First-principles data

[harmonic transition-state theory on rev-vdW-DF2] the reaction Al(CH3)3Cl* + Rh(CO)2* → Al(CH3)2Cl* + Rh(CH3)(CO)2* on Rh(111) (remark: this method missed its lab check on barriers; a pose with a barely broken bond is lower; the barrier may be too low, as DFT didn't follow the whole path; only an estimate, as no saddle converged): log10 of the forward rate constant in s⁻¹ (200 °C, per site at unit coverages) = 10.3, log10 of the forward rate constant in s⁻¹ (300 °C, per site at unit coverages) = 10.7, log10 of the forward rate constant in s⁻¹ (400 °C, per site at unit coverages) = 11.0
[harmonic transition-state theory on optB88-vdW//rev-vdW-DF2] CH2CHCH2* dissociation to CH2CCH2* + H* at the (111) surface of molybdenum (remark: the same calculation in rev-vdW-DF2 missed its lab check on barriers): log10 of the forward rate constant in s⁻¹ (200 °C) = 5.6, log10 of the forward rate constant in s⁻¹ (300 °C) = 6.8, log10 of the forward rate constant in s⁻¹ (400 °C) = 7.7, log10 of the backward rate constant in s⁻¹ (300 °C, per site at unit coverages) = 5.1